| formula | symmetry | functional | remark | mixing energy relative to TiNbO4 and AlNbO4 in the I-4m2 structure [meV/atom] |
|---|---|---|---|---|
| orthorhombic titanium aluminum niobium oxide TiAlNb2O8 | No. 21 | AM05 | doubtful: it includes the strain energy of another functional's geometry | -17.13 |